a-Se$_{50}$Ge$_{36}$Si$_{14}$ was studied in r2SCAN+rVV10 (remark: a learned potential made the glass; this method failed its lab check; its conductivities tend to be low), where its thermal conductivity at 100 K from Allen-Feldman theory equals 0.164 W/(m·K), its thermal conductivity at 150 K from Allen-Feldman theory equals 0.177 W/(m·K), its thermal conductivity at 200 K from Allen-Feldman theory equals 0.182 W/(m·K), its thermal conductivity at 250 K from Allen-Feldman theory equals 0.185 W/(m·K), its thermal conductivity at 400 K from Allen-Feldman theory equals 0.188 W/(m·K) and its thermal conductivity at 500 K from Allen-Feldman theory equals 0.189 W/(m·K).
Within r2SCAN+rVV10, amorphous Si90N10 at 2.528 g/cm³ (remark: a learned potential made the glass; this method failed its lab check; its conductivities tend to be low) is found to have a thermal conductivity at 600 K from Allen-Feldman theory of 0.826 W/(m·K).
Within r2SCAN+rVV10, a-SnO$_{2}$-SiO$_{2}$-MgO-Ga$_{2}$O$_{3}$ (20.5 mol% SiO$_{2}$, 19.5 mol% MgO and 2.6 mol% Ga$_{2}$O$_{3}$, balance SnO$_{2}$) (remark: a learned potential made the glass; this method failed its lab check; its conductivities tend to be low) is found to have a thermal conductivity at 600 K from Allen-Feldman theory of 0.882 W/(m·K).
Within r2SCAN+rVV10, a-SnO$_{2}$-ZnO-GeO$_{2}$-SiO$_{2}$ (23 mol% ZnO, 21 mol% GeO$_{2}$ and 11 mol% SiO$_{2}$, balance SnO$_{2}$) (remark: a learned potential made the glass; this method failed its lab check; its conductivities tend to be low) is found to have a thermal conductivity at 600 K from Allen-Feldman theory of 0.761 W/(m·K).
a-Nb$_{2}$O$_{5}$-HfO$_{2}$-La$_{2}$O$_{3}$ (40 mol% HfO$_{2}$ and 20 mol% La$_{2}$O$_{3}$, balance Nb$_{2}$O$_{5}$) was studied in r2SCAN+rVV10 (remark: a learned potential made the glass; this method failed its lab check; its conductivities tend to be low), where its thermal conductivity at 100 K from Allen-Feldman theory equals 0.375 W/(m·K), its thermal conductivity at 150 K from Allen-Feldman theory equals 0.507 W/(m·K), its thermal conductivity at 200 K from Allen-Feldman theory equals 0.603 W/(m·K), its thermal conductivity at 250 K from Allen-Feldman theory equals 0.673 W/(m·K), its thermal conductivity at 400 K from Allen-Feldman theory equals 0.788 W/(m·K) and its thermal conductivity at 500 K from Allen-Feldman theory equals 0.824 W/(m·K).
Within r2SCAN+rVV10, amorphous La50Nb19Hf17Bi14 oxide (remark: a learned potential made the glass; this method failed its lab check; its conductivities tend to be low) is found to have a thermal conductivity at 100 K from Allen-Feldman theory of 0.373 W/(m·K), a thermal conductivity at 150 K from Allen-Feldman theory of 0.496 W/(m·K), a thermal conductivity at 200 K from Allen-Feldman theory of 0.584 W/(m·K), a thermal conductivity at 250 K from Allen-Feldman theory of 0.645 W/(m·K), a thermal conductivity at 400 K from Allen-Feldman theory of 0.738 W/(m·K) and a thermal conductivity at 500 K from Allen-Feldman theory of 0.766 W/(m·K).
a-La$_{2}$O$_{3}$-TiO$_{2}$-SiO$_{2}$ (36.1 mol% La$_{2}$O$_{3}$ and 19 mol% SiO$_{2}$, balance TiO$_{2}$) was studied in r2SCAN+rVV10 (remark: a learned potential made the glass; this method failed its lab check; its conductivities tend to be low), where its thermal conductivity at 600 K from Allen-Feldman theory equals 0.839 W/(m·K).
Within r2SCAN+rVV10, amorphous Al41La30Y21Hf8 oxide (remark: a learned potential made the glass; this method failed its lab check; its conductivities tend to be low) is found to have a thermal conductivity at 600 K from Allen-Feldman theory of 0.931 W/(m·K).
Within r2SCAN+rVV10, a-TiO$_{2}$-ZrO$_{2}$-Al$_{2}$O$_{3}$ (36.6 mol% ZrO$_{2}$ and 4.7 mol% Al$_{2}$O$_{3}$, balance TiO$_{2}$) (remark: a learned potential made the glass; this method failed its lab check; its conductivities tend to be low) is found to have a thermal conductivity at 600 K from Allen-Feldman theory of 1.34 W/(m·K).
a-TiO$_{2}$-HfO$_{2}$-BaO (19 mol% HfO$_{2}$ and 7 mol% BaO, balance TiO$_{2}$) was studied in r2SCAN+rVV10 (remark: a learned potential made the glass; this method failed its lab check; its conductivities tend to be low), where its thermal conductivity at 100 K from Allen-Feldman theory equals 0.422 W/(m·K), its thermal conductivity at 150 K from Allen-Feldman theory equals 0.621 W/(m·K), its thermal conductivity at 200 K from Allen-Feldman theory equals 0.773 W/(m·K), its thermal conductivity at 250 K from Allen-Feldman theory equals 0.884 W/(m·K), its thermal conductivity at 400 K from Allen-Feldman theory equals 1.07 W/(m·K) and its thermal conductivity at 500 K from Allen-Feldman theory equals 1.13 W/(m·K).